DFT results

r²SCAN ΔSCF on r²SCAN+rVV10 geometries gives a Mg atom (bonded to 5 C, and to 2 O of the surface) of intact adsorbed MgCp2 on hydroxylated monoclinic ZrO2(-111), with 4.5 bridging OH per nm² (coverage 0.75 per nm²) (remark: its lab check passed, but had no case like this; partly dissociated, with a bond stretched by over 18%; its calibration, in a metal, may not carry over; a bond of the surface opens) a core-level Mg 2p3/2 binding energy (from the vacuum level of the adsorbate-free surface, calibrated to one measured line) of 54.86 eV. HSE06 on r²SCAN+rVV10 geometries gives wurtzite GaN with Zn on 25% of the cation sites and Mo on 8.33% of the cation sites (stress-free, one quasi-random Ga32Zn12Mo4N48 cell, lowest unconstrained path found for polarization reversal in 48 formula units) (remark: not checked against measurements; an electronic state is unsure; a structure has almost no gap, so the k-mesh may be too coarse) a switching barrier of 87.7 meV per formula unit. DFT-r2SCAN gives ZrO$_2$ (polar orthorhombic Pca2₁) doped with Be on 3.12% of the cation sublattice and charge-balanced by vacancies on 1.56% of O sites ((111)-oriented film at +2% epitaxial strain, biaxial, one Zr$_{31}$BeO$_{63}$ special quasirandom structure, uniform switching through the Pbcm phase, oxygen ions passing through the cation planes) (remark: the same calculation in r2SCAN+rVV10 missed its lab check; real films switch at far lower fields) an intrinsic coercive field from the path's steepest slope (forward) of 16.9 MV/cm and an intrinsic coercive field from the path's steepest slope (backward) of 16.1 MV/cm. harmonic transition-state theory on r²SCAN+rVV10//rev-vdW-DF2 gives Ti(CH$_3$)Cl$_3$* → Ti(CH$_3$)Cl$_2$* + Cl* on H-precovered, Al-terminated Al$_3$Ti(110) (17.1 H/nm²) (lateral cell area: 1.4 nm²) (remark: the same calculation in rev-vdW-DF2 missed its lab check on clean surfaces' barriers; the search may have missed a lower arrangement of the layer; any barrier to entering the layer is left out; may be too fast, as any rise to the separated fragments isn't counted) a log10 of the reaction probability per collision from the gas (300 °C, if the layer doesn't block it) of 0.0. DFT-HSE06 predicts that a Si dangling bond (backed by three Si, a centre of the Pb family) with added H near the interface of HfO$_2$ over a SiO$_2$ interfacial layer on Si(110) (0.9 Å inside the Si from interface 1, where its top (110) surface meets SiO$_2$) (remark: one site in one model; a lower structure may be missing; this method missed its lab check) has a binding energy (positive if bound) relative to interstitial H 6.5 Å into the Si (Fermi level at the VBM of Si) of 1.27 eV, a binding energy (positive if bound) relative to interstitial H 6.5 Å into the Si (Fermi level at mid-gap of Si) of 2.15 eV and a binding energy (positive if bound) relative to interstitial H 6.5 Å into the Si (Fermi level at the CBM of Si) of 2.03 eV. HSE06 on r²SCAN geometries predicts that an O atom (bonded to 2 In, 1 Ga and 1 Zn; 2.68 Å from the defect) at an O vacancy holding two H (charge 0; as one H on metal and a hydroxyl; the missing O was bonded to 3 In; nearest metals In at 2.0 Å, In at 2.2 Å, In at 2.3 Å, Zn at 3.0 Å and In at 3.2 Å) in InGaZnO$_4$ with an amorphous structure (remark: such values missed their lab check; a learned potential made the glass; includes a lasting rearrangement of the glass) has a quadrupole coupling C_Q of ¹⁷O of 1.90 MHz. r²SCAN+rVV10 predicts that a gain peak (mostly the C-H stretch of CH3 bonded to N) in the infrared difference spectrum (after less before, reacting groups only, field normal to the surface, 20 cm-1 line width) of the step SiMe3(NMe2) → SiMe3* + NMe2* on adsorbate-free Ge(100) with tilted dimers in a p(2×2) arrangement (A$_{cell}$ = 1.3 nm²) (remark: not checked against measurements; the product may have lower forms) has an infrared intensity gained (per cell, as that of one line of the same height) of 34 km/mol. PBEsol ΔSCF on r²SCAN geometries gives an oxygen vacancy complexed with boron substituting for magnesium in rock salt MgO (charge +3, atom: O with 1 B at 1.41 Å and 4 Mg at 2.18 to 2.26 Å, 1.4 Å from the defect) (remark: such values missed their lab check) a core-level O 1s binding-energy shift (relative to the perfect crystal) of 2.99 eV. rev-vdW-DF2//r²SCAN+rVV10 gives the reaction O-H* + SiH3(NiPr2) → O-SiH3* + HNiPr2 (first ligand exchange) on hydroxylated (001) surface of anatase TiO$_2$, bearing 4.7 terminal OH groups per square nanometre (lateral cell area of 1.28 nm²) (remark: r2SCAN+rVV10 missed its lab check on barriers; a barrierless path may exist; a higher saddle may lie on the way; the saddle covers only a later part of the step; the saddle covers only part of the step) a reverse barrier (from the adsorbed products) of 0.24 eV. optB88-vdW//rev-vdW-DF2 gives the step N$_2$H$_4$* + Br* → NH$_2$NH* + HBr* on Mo(321) with a preadsorbed Br coverage of 6.3 nm⁻² (lateral cell area: 1.11 nm²) (remark: not checked against measurements) a reaction energy (each species adsorbed separately) of 1.19 eV. DD-PBE0 on HSE06 geometries gives aluminum substituting for hafnium complexed with aluminum substituting for hafnium in ordered Hf$_{0.5}$Zr$_{0.5}$O$_2$ [Pc, #7] (polar orthorhombic phase, Hf and Zr in alternate (001) planes, charge -1, spin 1/2, about C1 symmetry, nucleus: Hf with 7 O at 2.05 to 2.31 Å, 3.61 Å from the atom with the most spin) (remark: this charge is never the stable one; the isotropic part lacks core polarization) an isotropic ¹⁷⁷Hf hyperfine coupling a of -7.05 MHz and an axial ¹⁷⁷Hf hyperfine coupling b (A∥ = a + 2b) of 0.51 MHz. HSE06 on r²SCAN geometries gives a Zn atom (bonded to 4 O; 3.19 Å from the defect) at an O vacancy (charge 0; the missing O was bonded to 2 In and 2 Zn; nearest metals Zn at 1.8 Å, In at 2.2 Å, In at 2.2 Å, Zn at 2.4 Å and Zn at 3.1 Å) in amorphous indium zinc oxide with an atomic In:Zn ratio of 1:3 (remark: such values missed their lab check; a learned potential made the glass; it may ionize in a larger cell) a quadrupole coupling C_Q of ⁶⁷Zn of 24.3 MHz. DFT-HSE06 predicts that Ga vacancy point defect near the junction of GaN(0001) and Al$_{0.5}$Ga$_{0.5}$N lattice-coherent with it in the plane (1.0 Å into GaN from interface 1, Ga-polarity (0001) face of GaN touching Al$_{0.5}$Ga$_{0.5}$N, 4 bonds to N) (remark: one site in one model) has a net spin moment (charge state -1) of 2 μB, a shortest distance across the vacancy, N-N (charge state -1) of 3.48 Å and a largest Hirshfeld spin of one atom, on N (charge state -1) of 0.74 μB. DFT-r2SCAN predicts that vacancy-mediated migration of bismuth in RuAl [Pm$\bar{3}$m, #221] (occupying the Al lattice site, associated with a missing Al atom) (remark: not checked against measurements; a structure wasn't relaxed in its final electronic state; the vacancy wasn't relaxed in its final electronic state; in the lowest pair an atom of Ru has filled the Al vacancy and left its own site empty) has a solute-vacancy binding energy (positive if they attract) of 0.60 eV. HSE06-D3(BJ)//r²SCAN+rVV10 gives the etch step Cl2(g) → 2 Cl (together on the site's own Si), with the surface's Ge-Si (the named bond) and Si-Cl parted, and Ge-Cl formed (the first reaction of Cl2 near the Si-Ge back bond of (*Ge)(*Si)SiCl2; once the site has reacted with 1 Cl2) on Si0.5Ge0.5(100)-(2×1), with one Cl on each dimer atom (1.22 nm² cell) (remark: not checked against measurements; includes the strain of a crowded layer; one random arrangement of the alloy) an adsorption energy before reaction (negative if bound) of -0.22 eV and a reaction energy (from the separated reactants to the product) of -2.16 eV. RPBE//rev-vdW-DF2 predicts that decomposition of adsorbed Ir(CH$_2$CHCH$_2$)(CO)$_3$ to adsorbed Ir(CO)$_3$ and adsorbed CH$_2$CHCH$_2$ on Ir(111) with 7.4 preadsorbed O atoms per nm² (lateral cell area: 1.61 nm²) (remark: the barrier may be far too high, as the path may not begin at the reactant's lowest pose; a lower path, on which other bonds change too, may exist) has an energy of the transition state relative to the gas-phase reactant of 1.92 eV and an energy of the transition state less that on the clean surface, both relative to the gas of 2.75 eV. DFT-r2SCAN gives an O atom (bonded to 3 In and 1 Zn; 3.63 Å from the defect) at an O vacancy holding one H (charge -1; as H on metal; the missing O was bonded to 2 In and 2 Zn; nearest metals Zn at 1.8 Å, Zn at 1.9 Å, In at 2.1 Å, In at 2.6 Å and Zn at 3.7 Å) in amorphous In-Ga-Zn oxide (In:Ga:Zn = 3:1:1) (remark: such values missed their lab check; a learned potential made the glass; it may ionize in a larger cell; metals trap two of the electrons, and in HSE06 such forms are almost never as stable as charge +1) a quadrupole coupling C_Q of ¹⁷O of 1.46 MHz and a field-gradient asymmetry η of 0.54. HSE06 ΔSCF on r²SCAN+rVV10 geometries gives a surface Al atom (bonded to 5 O; 2.5 Å below the adsorbate-free surface's top heavy atom) beside reacted InMe3 (split into C2H6In (on O) and CH3 (on Al)) on pristine am-Al$_2$O$_3$ surface (areal coverage of 0.90 per square nanometer) (remark: its lab check passed, but had no case like this; one small patch, and a learned potential made the glass; other products may be lower) a core-level Al 2p3/2 binding-energy shift (relative to the substrate's own line) of 0.55 eV. DFT-r2SCAN predicts that a Zn atom (bonded to 4 O at 1.88 to 2.16 Å) in amorphous In-Ga-Zn oxide (In:Ga:Zn = 3:2:1) (defect-free, quenched sample 4) (remark: such values missed their lab check; a learned potential made the glass) has a quadrupole coupling C_Q of ⁶⁷Zn of 30.9 MHz and a field-gradient asymmetry η of 0.53. DFT-r2SCAN predicts that interstitial boron diffusion in TaSi$_2$ [P6$_2$22, #180] (at the highest-energy saddle point for 3D diffusion, B coordinated by 1 Si and 1 Ta) has a shortest B-Si distance of 1.81 Å, a shortest B-Ta distance of 1.99 Å, a distance of B from the nearest ideal Si site of 1.17 Å and a length of B's hop of 3.24 Å. DD-PBE0 on HSE06 geometries predicts that oxygen substituting for nitrogen complexed with magnesium substituting for boron in h-BN (at the measured lattice, charge +1, spin 1/2, about Cs symmetry, nucleus: N with 2 B at 1.42 to 1.43 Å and 1 Mg at 1.95 Å, with the most spin, mean of 2 alike) has an isotropic ¹⁴N hyperfine coupling a of 43.8 MHz, an axial ¹⁴N hyperfine coupling b (A∥ = a + 2b) of 21.4 MHz, a quadrupole coupling eQVzz/h of ¹⁴N of 2.00 MHz and a net spin on the atom (in its Voronoi cell) of 0.410 electrons. DFT-HSE06 predicts that aluminum substituting for tin complexed with aluminum substituting for tin in rutile SnO$_2$ [P4$_2$/mnm, #136] (charge -1, spin 1/2, about Cs symmetry, nucleus: O with 1 Al at 1.97 Å and 2 Sn at 2.07 to 2.08 Å, 2.79 Å from the atom with the most spin, mean of 2 alike) has a principal ¹⁷O hyperfine value (smallest in size) of -0.03 MHz, a principal ¹⁷O hyperfine value (middle in size) of -0.11 MHz, a principal ¹⁷O hyperfine value (largest in size) of -12.4 MHz and a core-polarization part of the isotropic ¹⁷O hyperfine coupling of 3.23 MHz. RPBE on r²SCAN geometries gives titanium substituting for aluminum in Ru$_2$Al$_3$ [I4/mmm, #139] (lowest-energy inequivalent site, rich limits bounded by the elemental phases or spontaneous vacancy formation, competing compounds not considered) (remark: not checked against measurements) a solution energy (Ru-rich, Ti from bulk Ti) of -1.53 eV and a solution energy (Al-rich, Ti from bulk Ti) of -0.40 eV. LC-ωPBE-D3(BJ)/SMD//B3LYP-D4 predicts that H$_3$O⁺-assisted cleavage of the Si–O bond by H$_3$PO$_4$ in water for the Si(OH)$_3$-OSi(OH)$_3$ cluster model of SiO$_2$ (associative route in 1 M pre-associated etchant with 3 extra explicit solvent waters) (remark: this method missed its lab check; the change with temperature is unreliable) has a log10 of the Eyring rate per bond in s⁻¹ (80 °C, 1 mol/L of preassociated etchant) of 0.7 and a log10 of the Eyring rate per bond in s⁻¹ (160 °C, 1 mol/L of preassociated etchant) of 0.5. r²SCAN+rVV10 predicts that a rutile TiO$_2$ supercell (16 formula units) with 1 Zn and 2 Ta substituting for Ti atoms (lowest-energy configuration in the search, zero-stress geometry, symmetry Cm) (remark: not checked against measurements; the rutile cell can't hold a distortion that may lower it) has a mean bond length of Ti of 1.954 Å, a shortest bond of Ti of 1.826 Å, an effective coordination number of Ti of 5.9, a largest displacement of Ti from its ideal site of 0.12 Å, a mean bond length of Ta of 1.975 Å and a shortest bond of Ta of 1.948 Å. LAK on r²SCAN geometries predicts that an O atom (bonded to 1 In and 2 Ga; to 1 In and 3 Ga without the defect; 3.62 Å from the defect) at an O vacancy (charge 0; the missing O was bonded to 2 In and 1 Ga; nearest metals Ga at 1.4 Å, In at 2.1 Å, In at 2.5 Å, Ga at 2.9 Å and Ga at 3.3 Å) in amorphous In-Ga oxide (In:Ga = 1:2) (remark: such values missed their lab check; a learned potential made the glass) has a quadrupole coupling C_Q of ¹⁷O of 5.45 MHz. r²SCAN-D4/SMD//B3LYP-D4 gives Ge–Si oxidation by H$_2$O$_2$(aq) in SiGe modeled as the GeH$_2$(SiH$_3$)-SiH$_3$ cluster (4 extra explicit H2O, [etchant] = 1 M, multistep oxidation pathway) (remark: this method missed its lab check; the change with temperature is unreliable; ωB97M-V's barriers for Ge and SiGe are far above those from measured etch rates) a log10 of the Eyring rate per bond in s⁻¹ (80 °C, 1 mol/L of etchant) of -1.9. r²SCAN+rVV10 on rescaled PBEsol geometries predicts that atomic fluorine adsorbed on the (111) surface of Al [Fm$\bar{3}$m, #225] (step-bound F* with 1 Al of the edge row in its first shell, 1 F* per 8.5 Å of close-packed B step (triangular microfacet), unreconstructed vicinal (332), 13.1 Å terraces) (remark: not checked against measurements) has an energy relative to its best terrace site of -0.41 eV. r²SCAN+rVV10 gives a magnesium cluster of 5 atoms on Ru(0001) precovered with a complete H layer in fcc threefold hollows (lowest total energy among the structures sampled, no cluster-surface reaction) (remark: this method missed its lab check) a binding energy per atom against isolated adatoms (positive if bound) of 0.20 eV, an energy to detach one atom as an isolated adatom of 0.28 eV, an energy per atom relative to the bulk metal of -0.01 eV, a binding energy per atom against free atoms (positive if bound) of 1.83 eV and an energy to split into adsorbed clusters of 3 and 2 atoms of 0.09 eV. DFT-r2SCAN predicts that one additional C atom incorporated in an amorphous Ru$_{37}$Ta$_{37}$N$_{26}$ matrix (in one cell, at the most stable site, with nearby atoms Ru 2.08, Ta 2.08, Ru 2.10, Ru 2.11, Ta 2.24, Ta 2.28 Å away, without zero-point energy) (remark: not checked against measurements; a cell of the glass isn't fully settled; a learned potential made the glass) has a solution energy at the most stable site (per atom, from diamond) of -0.52 eV. rev-vdW-DF2 gives (allyl)(cyclopentadienyl)palladium adsorbed on bare Cu(111) (coverage 1.14 per nm², intact) (remark: partly dissociated, with a bond stretched by over 18%) a shortest bond from adsorbate Pd to surface Cu of 2.49 Å. r²SCAN+rVV10 gives initially bare hexagonal La2O3(0001), after adsorbing 3.3 HCl per nm² (1.20 nm² cell) (remark: a rebuilt layer, which a real surface needn't reach; from a provisional projection) a mean ICOHP of the intact back bonds to La before the modification (surface O bonded to 1 H of the added atoms) of -3.63 eV and a mean ICOHP of the intact back bonds to La after the modification (surface O bonded to 1 H of the added atoms) of -2.48 eV.